Ta4MoWCo10 in Fmmm
functional: r2SCAN meta-GGA
DOS within ~0.4 eV of E$_F$: 0.917 states/eV per atom
alloy formation enthalpy from the Pmmm parent compounds Ta$_2$WCo$_5$ and Ta$_2$MoCo$_5$: -0.248 meV atom⁻¹

AlGa$_2$Ni$_2$, thin (11$\bar{2}$0)-oriented layer, ca. 8 Å thick, in the ordered crystal's own setting
functional: DFT (PBEsol)
electron work function: 4.78 eV